Computed values

## 4H-silicon carbide, defect pair of a C vacancy and Ti incorporated on the Si sublattice, at the h site of C and the k site of Si, spin moment 0 μB in charge state +2 and 1 μB in charge state +1
r2SCAN results
mass-weighted structural difference ΔQ = (Σ m<sub>i</sub> ΔR_i²)^½ between charge states +2 and +1: 1.32 amu^½ Å
peak atomic displacement for the +2/+1 charge-state pair: 0.13 angstrom

## gaseous Ta(OMe)2⁻, triplet, anion of: dimethoxotantalum
ωB97X-D3(BJ) results
remark: a ground state's spin is unsure
Ta–O interatomic distance (central atom to ligand): 1.919 angstrom
O–Ta–O valence angle: 180 °

## oxygen vacancy in amorphous indium–gallium–zinc oxide (In:Ga:Zn atomic ratio 3:1:1), 168-atom cell, configuration 3, Fermi energy at the conduction band edge, ½O<sub>2</sub> reference
r2SCAN results
remark: a learned potential made the glass; not checked against measurements
defect formation energy at the lowest-energy site, q = +2: 1.69 eV

## gas-phase ion-pair formation e⁻ + AlMe(OSiMe3) → AlMe⁺ + OSiMe3⁻ + e⁻
B2GP-PLYP-D3(BJ)//ωB97X-D3(BJ) results
remark: not checked against measurements
thermodynamic threshold energy at 0 K: 9.06 eV

## surface-bound SiF<sub>4</sub> on silicon-terminated tetragonal MoSi<sub>2</sub>(112)
rev-vdW-DF2 results
change in zero-point energy upon adsorption: 0.02 eV
adsorbate net charge from Bader charge analysis: -0.05 e
work function change upon adsorption at one adsorbate per 1.24 nm²: -0.01 eV
highest adsorbate normal-mode frequency (harmonic approximation): 982 cm^-1

## non-crystalline In-Ga oxide of metal composition In:Ga = 1:1, Ga atom (bonded to 4 O at 1.82 to 1.87 Å) (the 2nd highest in coupling of 3 such), melt-quench model no. 4, without defects
HSE06 on r2SCAN geometries results
remark: such values missed their lab check; a learned potential made the glass
⁷¹Ga NMR quadrupolar coupling parameter C_Q: 16.7 MHz

## gaseous B2(OH)4, name: tetrahydroxydiboron
ωB97M-V//ωB97X-D3(BJ) results
remark: the ion is at best metastable
energy change of the cation on relaxation from the neutral geometry: -1.27 eV

## Si-on-Ru substitutional defect at a CsCl-type RuAl Σ5 (310)[001] symmetric tilt CSL boundary, areal solute density 1.18 atoms/nm²
r2SCAN results
remark: not checked against measurements
segregation energy relative to the equivalent site in bulk RuAl (negative if bound), most stable site: -1.66 eV

## cristobalite-like germanium diselenide [I-42d], P incorporated on the Ge sublattice
r2SCAN+rVV10 with HSE06 band edges results
remark: this method missed its lab check
charge-state transition level (1+/1-) referenced to the VBM: 1.47 eV
charge-state transition level (1+/1-) under the CBM: 0.91 eV

## Ir(111), with a quarter layer of O in fcc hollows (2×2), after adsorbing 7.9 Cl per nm², reaction HCl(g) → Cl(surface) + 1/2 H2(g), lateral cell area of 1.02 nm²
r2SCAN+rVV10 results
remark: this method missed its lab check
integral reaction energy at this coverage, averaged from zero coverage: -0.45 eV

## CNH<sub>2</sub>_ads on rhodium (111)
RPBE//rev-vdW-DF2 results
remark: the same calculation in rev-vdW-DF2 missed its lab check
E<sub>form</sub> (ref. CH<sub>4</sub>(g), NH<sub>3</sub>(g), H<sub>2</sub>(g)): 1.32 eV

## low-density amorphous InGaZnO<sub>4</sub> (5.53 g/cm³), In atom (bonded to 6 O; to 5 O without the defect; 2.63 Å from the defect) at interstitial H (charge +1; as a hydroxyl; nearest metals In at 2.6 Å, Zn at 2.7 Å, In at 2.8 Å, Ga at 3.0 Å and In at 3.1 Å)
HSE06 on r2SCAN geometries results
remark: such values missed their lab check, which had only other elements; a learned potential made the glass
¹¹⁵In C_Q: -294 MHz

## H_O (one H on an O site) in amorphous Ga<sub>2</sub>O<sub>3</sub>, E<sub>F</sub> = E<sub>C</sub>, 23 sampled sites capable of trapping electrons
HSE06 (relaxed in HSE06) results
remark: a learned potential made the glass; not checked against measurements
proportion of sites with a stable charge of +1: 52 %
proportion of sites with a stable charge of -1: 48 %

## diamond-cubic germanium, defect pair of F in an interstitial position and a substitutional As atom, at the measured lattice, charge 0, atom: As with 4 Ge at 2.48 to 2.67 Å, part of the defect
r2SCAN results
net Bader charge on As in the ground state: -0.43 e

## rhodium aluminide (RhAl) [Pm-3m], freestanding 1.12-nm-thick (111)-oriented thin film, 13 atomic layers thick, Al-terminated top and bottom, current in the [10-1] direction at 300 K
r2SCAN results
remark: not checked against measurements
ballistic conductance per width G/W at -0.2 eV relative to the Fermi level: 8.58 G₀/nm
ballistic conductance per width G/W at -0.1 eV relative to the Fermi level: 8.47 G₀/nm
ballistic conductance per width G/W at +0.1 eV relative to the Fermi level: 7.81 G₀/nm
ballistic conductance per width G/W at +0.2 eV relative to the Fermi level: 5.86 G₀/nm

## the reaction SiH3OC(CH3)(CHC(CH3)(O))* → acac* + SiH3* on Mo(111), acac: acetylacetonate
harmonic transition-state theory on optB88-vdW//rev-vdW-DF2 results
remark: the same calculation in rev-vdW-DF2 missed its lab check on barriers; it probably has a faster way to split; only an estimate, as no saddle converged
log10 of the reverse rate constant in s⁻¹ at 300 °C, per site at unit coverages: -1.2
log10 of the reactive sticking coefficient at 300 °C: 0.0

## amorphous Ga-Zn oxide (Ga:Zn = 1:5), O atom (of those within 4 Å) whose 1s level changes most at an O vacancy holding one H (charge +1)
HSE06 ΔSCF on r2SCAN geometries results
remark: not checked against measurements; a learned potential made the glass; some sites include a lasting rearrangement of the glass
O 1s binding energy shift scatter (1σ, 6 sites): 0.59 eV

## Ir_6 on β-Si<sub>3</sub>N<sub>4</sub>(10-10) (4.5 NH<sub>2</sub> nm⁻² and 4.5 NH nm⁻²), lowest-energy structure found, unreacted with the surface
rev-vdW-DF2 results
remark: the same calculation in r2SCAN+rVV10 missed its lab check; may include a change of the surface itself; an atom lies within the surface
formation energy per atom relative to the bulk metal: 2.64 eV
per-atom atomization energy of the supported cluster, to free atoms and the bare surface: 5.07 eV

## CH<sub>3</sub>CH<sub>2</sub>CH<sub>2</sub> on the mixed nitrogen/titanium-terminated TiN (100) surface
rev-vdW-DF2 results
shortest C–Ti bond length between adsorbate and surface: 2.20 angstrom
C-C bond length of the adsorbed species: 1.53 angstrom

## Ti2N [P42/mnm], H migration by the interstitial mechanism, at the highest saddle for diffusion in three dimensions, H next to 4 Ti and 2 N
r2SCAN results
lower vibrational energy ħω of H perpendicular to the migration path (host atoms fixed): 189 meV
higher vibrational energy ħω of H perpendicular to the migration path (host atoms fixed): 251 meV

## Al/Nb co-substituted Pca2₁ HfO<sub>2</sub> (Al on 6.25% of cation sites, Nb on 6.25% of cation sites), relaxed lattice parameters and positions (zero stress), one Hf<sub>28</sub>Al<sub>2</sub>Nb<sub>2</sub>O<sub>64</sub> SQS, no configurational averaging
r2SCAN results
remark: not checked against measurements
unit-cell parameter a: 5.257 angstrom
unit-cell parameter b: 4.991 angstrom
lattice parameter c: 5.036 angstrom

## amorphous indium gallium zinc oxide with an atomic ratio of In:Ga:Zn = 1:3:6, H atom (neighbours Zn at 1.69 Å (which has 3 O), Zn at 1.70 Å (3 O); nearest O at 2.54 and 2.56 Å) at interstitial H (charge -1; as H on metal; nearest metals Zn at 1.7 Å, Zn at 1.7 Å, Ga at 2.6 Å, Zn at 2.7 Å and Ga at 3.0 Å)
LAK on r2SCAN geometries results
remark: such values missed their lab check, which had only other elements; a learned potential made the glass; usually not the lowest form at this charge
²H C_Q: 0.053 MHz
EFG asymmetry parameter η: 0.50

## amorphous Al<sub>2</sub>O<sub>3</sub> surface at a coverage of 7.2 OH per nm², surface Al atom (bonded to 4 O, and to N of the adsorbate; 1.7 Å below the adsorbate-free surface's top heavy atom) beside intact adsorbed SiMe3(NMe2), θ = 0.90 nm⁻²
r2SCAN+rVV10 results
remark: one small patch, and a learned potential made the glass; the surface is metastable, as it has a lower form
Al-O bond length (min): 1.83 angstrom
longest Al-O bond distance: 1.98 angstrom
Al–N bond length to the adsorbate: 2.12 angstrom

## vapor-phase ligand metathesis of Zn(CH<sub>3</sub>)<sub>2</sub> with AlH<sub>3</sub> giving ZnH(CH<sub>3</sub>) and AlH<sub>2</sub>(CH<sub>3</sub>)
collision-limit rate theory on PW6B95-D3(BJ)//ωB97X-D3(BJ) results
remark: not checked against measurements; no saddle was found, and the real rate may be far lower
log10 of the upper-bound bimolecular rate constant in cm³/(molecule·s) at 100 °C (high-pressure limit): -9.3
log10 of the upper-bound bimolecular rate constant in cm³/(molecule·s) at 200 °C (high-pressure limit): -9.3
log10 of the upper-bound bimolecular rate constant in cm³/(molecule·s) at 300 °C (high-pressure limit): -9.2
log10 of the upper-bound bimolecular rate constant in cm³/(molecule·s) at 400 °C (high-pressure limit): -9.2

## formation of [Te(C<sub>3</sub>H<sub>2</sub>O<sub>4</sub>)(OH)<sub>5</sub>]⁻ and H<sub>2</sub>O from [TeO(OH)<sub>5</sub>]⁻ and C<sub>3</sub>H<sub>4</sub>O<sub>4</sub> in aqueous media, ligand, in any protonation state: malonate
PBE0-D3(BJ)/SMD//B3LYP-D4 with 12 explicit outer waters results
remark: not checked against measurements, and ωB97M-V/SMD's mean absolute error on binding constants is 1.8 log units
log K at 25 °C: 0.1

## diamond cubic silicon [Fd-3m], defect pair of Mn in an interstitial position and a substitutional Ga atom, ground-state configuration in each charge state
HSE06 results
Ω<sub>rel</sub> at q = 0: 9.7 Å3
minimum dE_f/dε over defect orientations for biaxial tensile strain in the (001) plane, charge state 0: -81 meV/%
biaxial strain coefficient of the defect formation energy ((001) plane, tensile positive), highest value over all orientations, charge state 0: -71 meV/%
lowest slope of formation energy vs. tensile strain among defect orientations, uniaxial stress along [110], charge 0: -40 meV/%
rate of change of the formation energy with uniaxial-stress tensile strain along [110], q = 0, highest value over orientations: -27 meV/%

## gas-phase negative ion formation via e⁻ + SeHI → SeI⁻ + H
PBE0-D3(BJ)//ωB97X-D3(BJ) results
remark: not checked against measurements
thermodynamic threshold energy at 0 K: 0.47 eV

## wurtzite zinc oxide, O vacancy, charge q = 0, n<sub>def</sub> = 1×10²⁰ cm⁻³
PBEsol (partly with r2SCAN force constants) + T-matrix and Boltzmann transport results
remark: the same calculation in r2SCAN missed its lab check; a lower structure may have been missed; this charge state may not be the stable one
lattice thermal conductivity perpendicular to the c axis at room temperature: 31.3 W/(m·K)
κ<sub>ph</sub>(300 K) along c: 34.6 W/(m·K)

## single Ta adatom on the W(110) surface, not reacted with the substrate
RPBE results
remark: the same calculation in r2SCAN+rVV10 missed its lab check
binding energy relative to the free atom (positive = bound): 6.69 eV

## hafnon (hafnium silicate), Si-on-Hf antisite defect, charge +2, spin 1, about C1 symmetry, nucleus: O with 1 Si at 1.64 Å and 2 Hf at 2.15 to 2.23 Å, 4.46 Å from the atom with the most spin
HSE06 results
remark: a lower, rearranged state exists; the sign means little, as η is near 1
¹⁷O quadrupole coupling constant: 2.10 MHz
EFG asymmetry parameter η: 0.96

## gaseous Si(vinyl)2, name: divinylsilicon
CCSD(T)//ωB97X-D3(BJ) results
remark: not checked against measurements
ionisation energy (vertical): 8.28 eV
AIE: 7.78 eV
VEA: 0.76 eV
electron affinity E(optimized neutral) − E(optimized anion): 0.97 eV
E(neutral) − E(anion) at the anion's equilibrium geometry: 0.95 eV

## a-SiO<sub>2</sub> with a surface OH coverage of 4.1 per nm², reaction Ru(chd)(CO)3 → Ru(chd)(CO)2* + CO (Ru(chd)(CO)3 = tricarbonyl(1,3-cyclohexadiene)ruthenium), lateral cell area: 1.45 nm²
r2SCAN+rVV10 results
remark: not checked against measurements; one patch of a glass that a learned potential made; the slab has a lower form
E(adsorbed products) − E(separated reactants): 0.77 eV
energy of the separated products relative to the separated reactants: 0.91 eV
desorption energy E<sub>des</sub> of the gas-phase product: 0.13 eV